According to HSE, interstitial H next to interstitial H in monoclinic HfO2 in P21/c (charge -1, spin 1/2, about Ci symmetry, nucleus: O with 4 Hf at 2.13 to 2.24 Å, 4.08 Å from the atom with the most spin, mean of 2 alike) (remark: this charge is never the stable one) has a ¹⁷O isotropic hyperfine coupling constant of -3.19 MHz, an anisotropic ¹⁷O hyperfine coupling constant b (A∥ = a + 2b) of -0.74 MHz, a ¹⁷O quadrupole coupling constant of -0.60 MHz, a η_EFG of 0.50, a spin-up minus spin-down electron count in the atom's Voronoi cell of 0.007 electrons and a p contribution to the site's PAW-sphere spin magnetisation of 0.002 electrons. At the PBEsol on HSE06 geometries level, a defect pair of P replacing Si and an interstitial F atom in low quartz (SiO₂) (charge +1, spin 1/2, about C1 symmetry, nucleus: O with 2 Si at 1.63 to 1.65 Å, 2.18 Å from the atom with the most spin) (remark: HSE06, which gave the structure, may spread the hole too far) shows a ¹⁷O isotropic hyperfine coupling constant of -49.9 MHz, an anisotropic ¹⁷O hyperfine coupling constant b (A∥ = a + 2b) of -37.6 MHz, a ¹⁷O quadrupole coupling constant of -3.75 MHz and a spin-up minus spin-down electron count in the atom's Voronoi cell of 0.232 electrons. At the HSE level, a defect pair of C replacing Al and a vacancy on the Al sublattice in α-Al₂O₃ in R3̄c (charge 0, spin 1, about C1 symmetry, nucleus: O with 4 Al at 1.85 to 2.07 Å, 2.45 Å from the atom with the most spin) (remark: the ground state is unsure) shows a ¹⁷O isotropic hyperfine coupling constant of -9.82 MHz, an anisotropic ¹⁷O hyperfine coupling constant b (A∥ = a + 2b) of -11.3 MHz, a spin-up minus spin-down electron count in the atom's Voronoi cell of 0.129 electrons, a spin-up minus spin-down s occupation in the atom's PAW sphere of 0.003 electrons and a p contribution to the site's PAW-sphere spin magnetisation of 0.114 electrons. At the HSE level, a defect pair of a Ga-on-Zn antisite and interstitial O in InGaZnO₄ in P2/m (Ga and Zn ordered in rows, charge 0, spin 1/2, about C1 symmetry, nucleus: O with 2 Ga at 1.81 to 1.88 Å, part of the defect and with the most spin) (remark: this charge is never the stable one) shows a ¹⁷O isotropic hyperfine coupling constant of -56.5 MHz, an anisotropic ¹⁷O hyperfine coupling constant b (A∥ = a + 2b) of -91.3 MHz, a spin-up minus spin-down electron count in the atom's Voronoi cell of 0.550 electrons, a spin-up minus spin-down s occupation in the atom's PAW sphere of 0.011 electrons and a p contribution to the site's PAW-sphere spin magnetisation of 0.477 electrons.